DFT results

According to PBEsol, Cd4TeSe2S (No. 111) has a longitudinal wave speed cL in a polycrystal of 3.601 km/s, a vt (polycrystal) of 1.665 km/s and an elastic Debye temperature θD of 182.8 K.
At the PBEsol level, the NaSb(001) surface (No. 14) (slab thickness = 11.2 Å) shows an IP of 3.25 eV.
According to SevenNet-0 (machine-learned potential), Hf2TiC3 (No. 139) has a Voigt–Reuss–Hill shear modulus of 151.1 GPa, an E_Hill of 380.1 GPa, an elastic tensor component C11 of 455.6 GPa, an elastic tensor component C12 of 213.4 GPa, an elastic tensor component C13 of 119.8 GPa and an elastic tensor component C33 of 541.4 GPa.
According to PBE+D3(BJ), MoVS2Se2 (No. 187) has a lattice constant a of 3.217 Å and a lattice constant c of 12.01 Å.
At the PBE level, the neutral In vacancy in InAlAsSb (No. 160) (supercell of 28 atoms) (remark: doubtful: the moment doesn't fit the electron count, so bands are partly filled on this k-mesh) shows a total magnetization of the cell of 1.492 Bohr magnetons and a maximum local spin moment of 0.221 Bohr magnetons.
At the LDA level, InGaSSe (No. 186) shows an elastic tensor component C13 of 12.82 GPa, an elastic tensor component C33 of 40.34 GPa, an elastic tensor component C44 of 9.55 GPa and a Poisson's ratio (Voigt–Reuss–Hill average) of 0.265.
According to PBE, the neutral Ti vacancy (site 1 of 3) in HfTi2N3 (No. 10) (supercell of 24 atoms) has an avg. 1NN radial relaxation around the defect (+ outward, − inward) of 0.107 Å and a maximum host-atom displacement Δr_max of 0.131 Å.
At the PBE level, the neutral Si vacancy (site 14 of 15) in GeSi15 (No. 8) (in the silicon-rich limit, using a cell of 48 atoms) (remark: doubtful: it includes the strain energy of another functional's geometry) shows a formation energy of 2.55 eV.
At the PBEsol level, the SrCaPBr(110) surface (No. 123) (slab thickness = 9.2 Å) shows a surface energy σ of 0.34 J/m2.
According to SevenNet-0 (machine-learned potential), InBAl2Sb3P (No. 38) has a heat of formation of 0.01 eV per atom.
At the r2SCAN level, Mg2Bi3SbO12 (No. 35) shows an atomic volume of 12.3 A^3/atom.
At the r2SCAN level, a (001)-oriented film of GeO2 (slab thickness of about 9 Å) shows an IP of 8.45 eV.
According to PBE, TiNbO4 (No. 65) has an electronic DOS in a window of about ±0.2 eV centered on the Fermi energy of 0.589 states/eV per atom.
At the SCAN level, Cd substituting for Al in alpha-LiAlO2 (25% Cd doping, in-plane biaxial strain of +1%, (0001) orientation (pseudocubic {111})) shows a calculated maximum bandgap in the neighbourhood of the Fermi energy of 4.712 eV and a calculated E_LUMO − E_HOMO of 0.000 eV.
At the PET-MAD-S 1.6 (machine-learned potential) level, Zr4CN (No. 65) shows a heat of formation of -1.09 eV per atom.
At the PBE+D3(BJ) level, ZrTiSe3Te (No. 6) shows an atomic volume of 23.6 A^3/atom.
At the PET-OMAD-S (machine-learned potential) level, Na2HgSI (P4/mmm) (remark: doubtful: the cell and its end members may not have kept one structure) shows a ΔH_mix relative to Na3SI (Pm-3m) and Hg3SI (Pm-3m) of -66.12 meV per atom.
According to r2SCAN, the neutral Ba vacancy in orthorhombic BaTiO3 (-2.4% biaxial strain in the (001) plane, 30-atom supercell) (remark: doubtful) has a total magnetization of the cell of 1.999 Bohr magnetons and a maximum local spin moment of 0.176 Bohr magnetons.
According to PBEsol, Mg substituting for Ti in Ti2TaAlC2 (No. 194) (25% Mg-doped) has an electronic DOS in a window of about ±0.4 eV centered on the Fermi energy of 0.430 states/eV per atom.
At the SevenNet-l3i5 (machine-learned potential) level, Mg8ZnCdO10 (No. 166) (remark: doubtful: the cell and its end members may not have kept one structure) shows a ΔH_mix relative to Mg4ZnO5 (R-3m) and Mg4CdO5 (R-3m) of 0.574 meV per atom.
According to PBEsol, HfTaN2 (No. 187) has a calculated energy gap of 0.00 eV.
At the GFN1-xTB (tight binding) level, the neutral S vacancy (site 4 of 6) in MoWS3Se (No. 156) (supercell of 36 atoms) shows a calculated maximum bandgap in the neighbourhood of the Fermi energy of 0.466 eV and a calculated E_LUMO − E_HOMO of 0.466 eV.
At the MACE-MPA-0+D3(BJ) (machine-learned potential) level, the ZnO(11-20) surface (slab thickness = 8.2 Å) shows a surface energy σ of 1.26 J/m2.
At the MACE-MPA-0 (machine-learned potential) level, Ga4Al4N2As5P (No. 8) shows a heat of formation of -0.43 eV per atom.